First-principles data

monoclinic Sn₃Se₄ (No. 12) was studied in r2SCAN, where its minimum distance between any two atoms equals 2.773 angstrom.
Within r2SCAN, tetragonal SrMoNiP₂ (No. 119) is found to have a heat of formation of -0.86 eV/atom.
Within HSE06, monoclinic Y₆GaTe₅ (No. 12) is found to have a DOS within ~0.4 eV of E_F of 0.373 states/eV per atom.
Within HSE06, monoclinic In₅GaP₆ (No. 3) is found to have a theoretical largest spacing between adjacent energy levels near the Fermi level of 1.529 eV and a theoretical energy separation between the highest filled and lowest empty states of 1.529 eV.
The (001) face of orthorhombic moly disilicide (MoSi₂) (No. 62) (4.2 Å thick film) was studied in LDA (remark: doubtful: it includes the strain energy of another functional's geometry), where its surface formation energy equals 2.96 J/m².
Within r2SCAN, a 2D slab of monoclinic Ti₂ZrMoTe₈ (No. 10) (1-layer-thick film) (remark: not the ground state) is found to have a DOS within ~0.2 eV of E_F of 0.316 states/eV per atom and a largest local spin magnetic moment μ_spin of 1.914 μ_B.
tetragonal PtAu (No. 129) was studied in r2SCAN, where its a equals 2.818 angstrom and its unit-cell edge length c equals 8.235 angstrom.
An indium atom occupying a manganese lattice site (8-fold site) in rhombohedral La₃Mn₂Sb₃O₁₄ (No. 166) (site fraction 1/4) was studied in HSE06 (remark: doubtful: the moment doesn't fit the electron count, so bands are partly filled on this k-mesh), where its theoretical largest spacing between adjacent energy levels near the Fermi level equals 1.627 eV, its theoretical energy separation between the highest filled and lowest empty states equals 0.000 eV, its net spin magnetisation per cell equals 15.5 μ_B and its largest local spin magnetic moment μ_spin equals 4.588 μ_B.
Within mBEEF, the (110) face of tetragonal MgZr₂Pt (No. 99) (11.7 Å thick film) (remark: doubtful: it includes the strain energy of another functional's geometry) is found to have a surface formation energy of 1.48 J/m².
Within r2SCAN+SOC, a sheet of ZrTe3 (P21/m) (1 layer) is found to have a DOS within ~0.2 eV of E_F of 0.257 states/eV per atom.
Within PBEsol, a zinc atom occupying a nickel lattice site (site 4 of 4) in orthorhombic RhCoNi₄Al₆ (No. 25) (site fraction 1/8) is found to have a substitution energy of 1.47 eV.
Within HSE06, S substituting for O (site 2 of 2) in CuGaO2 (Pna21) (1 in 16) (remark: doubtful: it includes the strain energy of another functional's geometry) is found to have a substitution energy of 1.56 eV.
Within PBEsol, a germanium atom occupying a gallium lattice site (site 3 of 3) in orthorhombic Mg₂AgGa₈ (No. 65) (site fraction 1/24) is found to have a DOS within ~0.4 eV of E_F of 0.358 states/eV per atom.
triclinic In₄Al₅Ga₃P₆As₆ (No. 1) was studied in LDA (remark: doubtful: it includes the strain energy of another functional's geometry), where its heat of formation equals -0.35 eV/atom.
The (112̄0) face of trigonal LaAuZnAs₂ (No. 156) (8.6 Å thick film) was studied in r2SCAN+SOC, where its ionization energy equals 3.96 eV.
tetragonal Cs₃TlCd₂Ti₂O₈ (No. 81) was studied in BEEF-vdW, where its strong optical absorption onset E_onset at 10 μm⁻¹ equals 3.599 eV, its reflectance at 589 nm equals 12.65 %, its n at 589 nm equals 2.104, its extinction coefficient at 589 nm equals 0.000, its n at 193 nm equals 1.678 and its extinction coefficient at 193 nm equals 1.173.